{"formula": "RbNaHo2O4", "sg": "P-6m2", "xc": "DFT-PBEsol", "remark": "4f moments left out", "magnetization M [μB per atom]": 0.00}
{"formula": "Ge4Si4B9As8N9", "sg": "No. 156", "xc": "DFT-r2SCAN", "magnetization M [μB per atom]": 0.00}
{"formula": "RbNi6In3Sb2", "sg": "No. 164", "xc": "DFT-PBEsol", "formation enthalpy [eV/atom]": -0.18}
{"formula": "Fe4Co2GaSb2", "sg": "Cmcm", "xc": "DFT-r2SCAN", "magnetization M [μB per atom]": 1.64}
{"formula": "Sr2TaVO6", "sg": "No. 87", "xc": "r2SCAN+U", "mass density [g/cm^3]": 6.71, "signed distance to the hull of all other phases (positive above) [meV atom⁻¹]": -46}
{"formula": "PtSnGe2As4", "sg": "I-42m", "xc": "HSE06+D3", "formation enthalpy [eV/atom]": 0.01}
{"formula": "HfAl4C4", "sg": "P3m1", "xc": "DFT-r2SCAN", "elastic shear modulus [GPa]": 112, "Young's modulus E [GPa]": 280}
{"formula": "CsSbSe2", "sg": "No. 2", "xc": "r2SCAN+rVV10", "bulk modulus B0 [GPa]": 18}